Crystal, Case, Method, Bader charge of P (ground state) [e], Change in the Bader charge of P (from the perfect crystal) [e]
InP, "N(P)–Vac(P) pair, charge +3, atom: P with 4 In at 2.53 to 2.61 Å, 4.1 Å from the defect", r2SCAN meta-GGA, -0.81, 0.01